Simulation summary

When the gas-phase fragmentation [SnOBr]⁺ (rearranged structure) → [SnBr]⁺ + O is calculated with ωB97M-V//ωB97X-D3(BJ) (remark: not checked against measurements), the dissociation energy (T = 0 K) is 2.19 eV.
We ran RPBE on rescaled PBEsol geometries on the (6 -1 1) surface of NiAl (Pm-3m) (unreconstructed, vicinal to Al-ended (100), third lowest-energy edge termination in PBEsol at midway chemical potentials, whose least coordinated atom is Al with 4 neighbours, with 1 more Al atom per period than the crystal and its terraces would have) (remark: not checked against measurements) and found that its surface energy per unit area (chemical potentials midway between the pure elements' limits) is 2.19 J/m².
We ran GGA-PBEsol on Re substituting for Mo at the Σ9 (114)[1-10] symmetric tilt grain boundary in bcc Mo (36-site bicrystal (narrowest width 4.5 Å, GBs 14 Å apart) with one Re per 0.21 nm² of GB, stretched normal to the GB plane at 0 K with the lateral cell vectors frozen) (remark: not checked against measurements; usually a few % past an instability) and found that its maximum normal stress in a first-principles tensile test is 33.5 GPa.
We ran r²SCAN+rVV10 on 2 Sn atoms clustered on an α-cristobalite SiO2(101) surface having 4.9 single surface hydroxyls (one OH per Si) per nm² (energetically preferred flat adsorption geometry) and found that its shortest Sn-Sn internuclear distance in the cluster is 2.79 Å, its shortest distance to a surface O atom is 2.51 Å, its Σq_Bader over the cluster atoms is 0.13 e, its Hirshfeld-partitioned net spin moment on the supported cluster is 1.8 μ_B and its cluster–support adhesion energy, E_adh (gas-phase cluster fixed in the adsorbed geometry as reference, positive for binding) is 0.62 eV.